Within r2SCAN, B₂Ir₂K (space group I4/mmm, tetragonal) is found to have a net magnetization of 0.00 μB/atom.

CdCuI₃ (space group R3̄m, rhombohedral) was studied in optB86b-vdW, where its net magnetization equals 0.00 μB/atom.

Mg2Au (space group Pnma) was studied in r2SCAN, where its net magnetization equals 0.00 μB/atom.

Within r2SCAN+D4, Br₄Ga₂Zn (space group Fddd, orthorhombic) is found to have a net magnetization of 0.00 μB/atom.

Ag3Al3(PO4)4 (space group P-1) was studied in r2SCAN, where its net magnetization equals 0.00 μB/atom.

Within r2SCAN+rVV10, CsPd₃Sb₃Sr (space group Pmmm, orthorhombic) is found to have a net magnetization of 0.00 μB/atom.

DyMgSi (space group Pnma) was studied in r2SCAN (remark: 4f moments left out; the magnetic order is undecided), where its net magnetization equals 0.11 μB/atom.

Ca₂Th₃ (space group P3̄m1, trigonal) was studied in r2SCAN+rVV10 (remark: the magnetic order is undecided), where its net magnetization equals 0.07 μB/atom.

Within r2SCAN, Ir₃Lu₅ (space group P6₃/mcm, hexagonal) is found to have a net magnetization of 0.00 μB/atom.

HfS₃ (space group P2₁/m, monoclinic) was studied in r2SCAN+rVV10, where its net magnetization equals 0.00 μB/atom.

Within r2SCAN, KNa2PO4 (space group I-42m) is found to have a net magnetization of 0.00 μB/atom.

Within PBEsol, LaAgPb (space group P63mc) is found to have a net magnetization of 0.00 μB/atom.